Relaxed structures from a DFT study of the gas-phase abstraction Al(CH3CH(CH3)O)(CH3)2 + Br → Al(CH3CH(CH2)O)(CH3)2 + HBr

They can include metastable forms and fragments. Learned potentials proposed many of the starting structures.

The reactants' complex (1 Al, 1 Br, 5 C, 13 H and 1 O atoms, doublet), relaxed in ωB97X-D3(BJ):
21
pbc="F F F"
Al 0.815 1.129 -0.266
C 1.52 0.796 1.992
H 0.526 0.655 2.425
H 2.133 -0.089 1.803
H 2.017 1.759 2.141
C 2.565 1.389 -1.064
H 2.45 1.633 -2.134
H 3.108 2.223 -0.592
H 3.183 0.48 -0.992
C -2.199 -0.588 -1.309
H -2.184 0.447 -1.687
H -1.828 -1.256 -2.102
H -3.244 -0.856 -1.083
C -1.321 -0.713 -0.068
H -1.709 -0.012 0.699
C -1.332 -2.123 0.511
H -0.688 -2.181 1.402
H -2.352 -2.425 0.799
H -0.951 -2.84 -0.234
O 0.015 -0.362 -0.393
Br -0.524 2.932 0.149
